First-principles data

- the gas-phase protolysis TiCpCl3 + HCOOH → Ti(HCOO)Cl3 + CpH: ωB97M-V//ωB97X-D3(BJ) (remark: this method missed its lab check on transition metals' reaction enthalpies) reaction enthalpy at 298 K 52.1 kJ/mol, Gibbs energy of reaction at 100 °C and 1 bar 51.4 kJ/mol, Gibbs energy of reaction at 200 °C and 1 bar 51.4 kJ/mol, Gibbs energy of reaction at 300 °C and 1 bar 51.5 kJ/mol, Gibbs energy of reaction at 400 °C and 1 bar 51.5 kJ/mol